DFT results

compound; system; functional; remark; result
bilayer of α-In2Se3 (fourfold side down) on α-In2Se3 (fourfold side up) in AcBbA AbBcA stacking; at +2% biaxial strain, sites lettered from the bottom, anions in capitals; rev-vdW-DF2; "not checked against measurements; a layer's own planes slip at some shifts, so it may keep its form only by symmetry; sensitive to the choice of valence shells"; "ΔE_stack vs. AcBbA BcCaB 103.64 meV per unit cell; interlayer spacing d (between the facing atomic planes) 3.841 angstrom"
a bilayer of α-In2Se3-type Ga2Se3 (fourfold side down) on α-In2Se3-type Ga2Se3 (fourfold side up) midway between AcBbA BcCaB and AcBbA CaAbC stacking; sites lettered from the bottom, anions in capitals; HSE06-D3(BJ) on r²SCAN+rVV10 geometries; "not checked against measurements; sensitive to the layer spacing, which this method didn't relax"; ΔE_stack vs. AcBbA BcCaB 23.93 meV per unit cell